Computed values

ScF3(100) covered by Ga2Te5(121) by r²SCAN+rVV10 with HSE06 band edges -> valence band step from the substrate to the film 5.89 eV, conduction band step from the substrate to the film -1.41 eV
BP(001) with a Eu overlayer by r²SCAN -> interface energy -1.89 J/m^2
AgMg(110) in contact with NiSi(111) (MnP type) by r²SCAN+rVV10 -> separation work 2.22 J/m^2, metal–substrate work of adhesion Wa (not exceeding 2σ_metal) 2.18 J/m^2, equilibrium contact angle 0 deg, interfacial spacing d 1.85 Å
Cu3Al(100)/Bi(0001) interface by r²SCAN+rVV10 -> ideal work of separation (W_sep) 1.01 J/m^2, minimum distance across the interface d_min 2.80 Å, work function of the film minus that of the substrate 0.77 eV
ZrSSe on Mo0.5W0.5Se2 by r²SCAN+rVV10 with HSE06 band edges (remark: this method failed a lab check: barrier for holes) -> valence band step from the top layer to the bottom layer 0.831 eV
tetragonal PbTiO3(100) covered by hexagonal MoS2(0001) by r²SCAN+rVV10 with HSE06 band edges -> valence band step from the substrate to the film 0.10 eV, conduction band step from the substrate to the film -1.31 eV
single-layer PbI2 contacted by Pt(100) by r²SCAN+rVV10 with HSE06 band edges (remark: the sheet didn't stay whole; this method failed a lab check: a barrier's change between two contacts, against spectra) -> φBp 1.418 eV
ErMg(100)/Si2CN4(100) contact by r²SCAN+rVV10 with HSE06 band edges (remark: this method failed a lab check: a barrier's change between two metals on one substrate; 4f levels left out) -> φBn 2.24 eV, φBp 3.53 eV
cubic C(111)/Ba2TiSi2O8(100) interface by r²SCAN+rVV10 -> minimum distance across the interface d_min 1.41 Å
Ru(0001) in contact with YF3(111) (β-YF3 type) by r²SCAN+rVV10 with HSE06 band edges -> φBn 4.14 eV
VB2(10-12)/NiF2(100) contact by r²SCAN+rVV10 with HSE06 band edges (remark: this method failed a lab check: a barrier's change between two metals on one substrate) -> φBn 2.32 eV, φBp 3.67 eV
NiSi on c-BN(110) by r²SCAN -> interface energy 3.95 J/m^2
P63mc AlN(10-10) on P63mc ZnO(10-10) by r²SCAN+rVV10 -> ideal work of separation (W_sep) 3.75 J/m^2, minimum distance across the interface d_min 1.83 Å, interfacial dipole shift 0.03 eV
β-Ga2O3(001) with a MoN overlayer by r²SCAN with HSE06 band edges (remark: this method failed its lab check) -> φBn 0.46 eV, φBp 3.72 eV
junction between β-(Al0.625Ga0.375)2O3 and β-(Al0.75Ga0.25)2O3 (substrate: β-(Al0.625Ga0.375)2O3(001)) by a dielectric-dependent hybrid + spin-orbit coupling -> conduction band step from the first layer to the second layer 0.184 eV, calculated band gap of the first layer 6.701 eV, calculated band gap of the second layer 6.972 eV
GaN(0001) with a TaB2 overlayer by r²SCAN -> interface energy 0.01 J/m^2
MoP on GaN(10-10) by r²SCAN with HSE06 band edges (remark: this method failed its lab check) -> φBn 0.97 eV, φBp 2.18 eV
GaAs(100) covered by SrTiO3(100), fit 2 by HSE (remark: this method missed its lab check) -> valence band step from the substrate to the film -2.59 eV, conduction band step from the substrate to the film -0.61 eV; vs expt.: the interface of GaAs with SrTiO3: valence band offset = 2.5 eV (GaAs's edge is the higher, film, (001) face, 298 K, epitaxial SrTiO3 on p-GaAs(001) with Ti prelayer, XPS), conduction band offset = 0.6 eV (GaAs's edge is the higher, film, (001) face, 298 K, type-II; from measured valence offset and band gaps; p-GaAs, XPS)
Mo(110) in contact with YTaO4(−111) (M′-fergusonite type) by r²SCAN+rVV10 (remark: this method failed a lab check: a work of adhesion's change between two substrates) -> separation work 1.83 J/m^2, metal–substrate work of adhesion Wa (not exceeding 2σ_metal) 1.83 J/m^2, equilibrium contact angle 117 deg
Sc(0001) in contact with ScB2(10−11) (aluminium diboride type) by r²SCAN+rVV10 -> separation work 3.19 J/m^2, metal–substrate work of adhesion Wa (not exceeding 2σ_metal) 3.00 J/m^2, equilibrium contact angle 0 deg, interfacial spacing d 1.94 Å
MgAu(100)/trigonal GeO2(10-11) contact by r²SCAN+rVV10 with HSE06 band edges (remark: this method failed a lab check: a barrier's change between two metals on one substrate) -> φBn 0.22 eV, φBp 5.22 eV
a-HfO2 with a crystalline Hf3Ti overlayer, with 4.5 interfacial O atoms per nm² by r²SCAN with HSE06 band edges (remark: a learned potential made the glass; doubtful) -> φBp 4.405 eV
rhombohedral Ga2O3(0001)/Mo(111) interface by r²SCAN+rVV10 (remark: this method missed its lab check) -> film's static dielectric constant along the surface normal 17.8
single-layer α-In2Se3 (octahedral In down) contacted by PdBi2 by r²SCAN+rVV10 with HSE06 band edges (remark: this method failed a lab check: a barrier's change between two contacts, against spectra) -> φBn -0.474 eV, φBp 2.012 eV